Within r2SCAN+D3(BJ), Cu1 F2 O2 in #12 is found to have a formation energy of -1.04 eV atom⁻¹. AuAsTe in C2/m was studied in optB86b-vdW (remark: doubtful: it includes the strain energy of another functional's geometry), where its formation energy equals 0.03 eV atom⁻¹. Within DFT (PBEsol), In1 La2 Sc1 Se6 in #6 is found to have a formation energy of -1.47 eV atom⁻¹. Al1 As1 In4 P4 in #119 was studied in optPBE-vdW (remark: doubtful: it includes the strain energy of another functional's geometry), where its formation energy equals -0.29 eV atom⁻¹. Within DFT (PBEsol), Hf1 N2 Ti1 in #141 is found to have a formation energy of -1.94 eV atom⁻¹. As measured, Al1 Au2 (γ) has a formation enthalpy of -104.7 kJ/mol. Within PET-OMat-S (machine-learned potential), Al1 Au2 in #36 is found to have a formation energy of -0.33 eV atom⁻¹. Ba1 La1 Mg5 Si3 in #44 was studied in SCAN+rVV10 (remark: doubtful: it includes the strain energy of another functional's geometry), where its formation energy equals -0.35 eV atom⁻¹. Pb3 Ru2 Sn1 in #42 was studied in HSE06 hybrid DFT, where its formation energy equals 0.11 eV atom⁻¹. Bi1 La3 Sb3 Y1 in #38 was studied in r2SCAN meta-GGA, where its formation energy equals -1.44 eV atom⁻¹. Within HSE06 hybrid DFT, Bi1 Y1 Zr1 in #139 (remark: doubtful: it includes the strain energy of another functional's geometry) is found to have a formation energy of -0.71 eV atom⁻¹. Within DFT-LDA, As1 S1 Y1 in #62 (remark: doubtful: it includes the strain energy of another functional's geometry) is found to have a formation energy of -1.78 eV atom⁻¹. Within rMS-RPBEl, Al2 C6 Hf1 Nb7 in #156 (remark: doubtful: it includes the strain energy of another functional's geometry) is found to have a formation energy of -0.65 eV atom⁻¹. Within PET-OMat-S (machine-learned potential), Ag1 Co1 in #164 is found to have a formation energy of 0.24 eV atom⁻¹. Within r2SCAN meta-GGA, Hg4PoTe3 in Pm-3m is found to have a formation energy of -0.04 eV atom⁻¹. Pd3Cu2Au3 in Amm2 was studied in DFT-LDA (remark: doubtful: it includes the strain energy of another functional's geometry), where its formation energy equals -0.06 eV atom⁻¹. Ag3 Cu1 P4 Se4 in #6 was studied in r2SCAN-L (remark: doubtful: it includes the strain energy of another functional's geometry), where its formation energy equals -0.07 eV atom⁻¹. Within r2SCAN+SOC, Ti2Nb2C3N in R-3m (remark: doubtful: it includes the strain energy of another functional's geometry) is found to have a formation energy of -1.10 eV atom⁻¹. Al5 As1 N1 P3 in #44 was studied in DFT-LDA (remark: doubtful: it includes the strain energy of another functional's geometry), where its formation energy equals -0.66 eV atom⁻¹. Ca3 Ga3 Hf1 Ir3 Ti2 in #44 was studied in PET-OMat-S+D3(BJ) (machine-learned potential), where its formation energy equals -0.47 eV atom⁻¹. Cu4 Na1 S2 Se2 in #156 was studied in PET-OMat-S (machine-learned potential), where its formation energy equals -0.33 eV atom⁻¹. Within DFT (PBEsol), Hf1 N3 Zr2 in #11 is found to have a formation energy of -1.92 eV atom⁻¹. Within DFT (PBEsol), Ga2 Ir2 Mg1 Ni1 Zr3 in #38 is found to have a formation energy of -0.70 eV atom⁻¹. Within DFT (PBEsol), Ge1 Si1 V1 in #153 is found to have a formation energy of -0.40 eV atom⁻¹. Ca3 Cl1 P1 S2 Zn1 in #71 was studied in SevenNet-0 (machine-learned potential), where its formation energy equals -1.51 eV atom⁻¹. Within PET-OMAD-S (machine-learned potential), Y6Rh4Zn3Au3 in Amm2 is found to have a formation energy of -0.71 eV atom⁻¹. Within r2SCAN meta-GGA, Al3 Fe2 Mn1 in #123 (remark: doubtful: it relaxed to a cell whose proportions differ from the given one's by over 8%) is found to have a formation energy of -0.20 eV atom⁻¹. Al5 Cu2 Ni1 Ru6 in #99 was studied in DFT (PBEsol), where its formation energy equals -0.31 eV atom⁻¹. Within HSE06 hybrid DFT, Au1 C2 Cr4 Ge1 in #187 (remark: doubtful: it includes the strain energy of another functional's geometry) is found to have a formation energy of 0.55 eV atom⁻¹. Within DFT-LDA, Sr3ZnTa2O9 in P-3m1 (remark: doubtful: it includes the strain energy of another functional's geometry) is found to have a formation energy of -3.17 eV atom⁻¹. Experiment gives ZnMoO4 (P-1) a formation enthalpy of -1139.7 kJ/mol, or -1.9687 eV/atom. Within r2SCAN meta-GGA, ZnMoO4 in P21/c is found to have a formation energy of -1.94 eV atom⁻¹. Bi1 Br1 Ca4 Te2 in #66 was studied in DFT (PBEsol), where its formation energy equals -1.50 eV atom⁻¹. Au2 Ge4 Y3 in #12 was studied in DFT-LDA (remark: doubtful: it includes the strain energy of another functional's geometry), where its formation energy equals -0.81 eV atom⁻¹.